First-principles data

The reaction O-H* + HfCpCl3 → O-Hf(C5H5)Cl2* + HCl (HfCpCl3 = trichloro(cyclopentadienyl)hafnium) at a full inhibitor layer of bis(dimethylamino)dimethylsilane (bound by SiMe2(NMe2)2 + H* → SiC4H12N* + C2H7N; 2.1 per nm²) on amorphous SiO2 with 4.1 OH per nm² (1.45 nm² cell) was studied in rev-vdW-DF2//r²SCAN+rVV10 (remark: not checked against measurements; one patch of a glass that a learned potential made; the slab has a lower form), where its apparent barrier (transition state vs. separated reactants) equals 0.47 eV, its surface reaction barrier starting from the adsorbed state equals 1.19 eV, its change in transition-state energy due to the inhibitor (inhibited − uninhibited, most favorable site on each) equals 0.80 eV, its ΔE, separated reactants → adsorbed products equals 0.46 eV and its net reaction energy with reactants and products at infinite separation equals 0.54 eV.
The reaction N-H* + Hf(NMe2)4 → N-Hf(NMe2)3* + HNMe2 (first ligand exchange) on amorphous Si3N4 with 4.3 NH2 and 4.3 NH per nm² (A = 1.16 nm² per surface cell) was studied in HSE06-D3(BJ)//r²SCAN+rVV10 (remark: r2SCAN+rVV10 missed its lab check on barriers; its edge-sharing tetrahedra may be unusually reactive; one patch of a glass that a learned potential made), where its apparent activation energy (TS relative to the separated reactants) equals -0.89 eV, its barrier for the back reaction of the adsorbed products equals 0.64 eV and its overall reaction barrier, maximum energy rise from any state to a subsequent state, including product desorption equals 0.60 eV.
The reaction AlMe2(OiPr) → AlMe(OiPr)* + Me* (AlMe2(OiPr) = isopropoxodimethylaluminium) at a full inhibitor layer of aniline (bound by aniline → C6H6N* + ½ H2; 1.9 per nm²) on bare Ru(0001) surface (A = 1.57 nm² per cell) was studied in rev-vdW-DF2//r²SCAN+rVV10 (remark: not checked against measurements), where its apparent barrier (transition state vs. separated reactants) equals -1.02 eV, its surface reaction barrier starting from the adsorbed state equals 0.62 eV and its ΔE, separated reactants → adsorbed products equals -1.22 eV.
Within rev-vdW-DF2//r²SCAN+rVV10, the reaction Hf(NMe2)4 → C8H23HfN4* + H* (by C-H scission; Hf(NMe2)4 = tetrakis(dimethylamido)hafnium) at a full inhibitor layer of 3-hexyne (bound by hexyne → C6H9* + ½ H2; 3.4 per nm²), less one molecule per cell, on bare W(110) surface (A = 1.48 nm² per cell) (remark: not checked against measurements) is found to have an apparent barrier (transition state vs. separated reactants) of 0.07 eV, a surface reaction barrier starting from the adsorbed state of 0.80 eV, a change in transition-state energy due to the inhibitor (inhibited − uninhibited, most favorable site on each) of 3.11 eV and a ΔE, separated reactants → adsorbed products of -0.52 eV.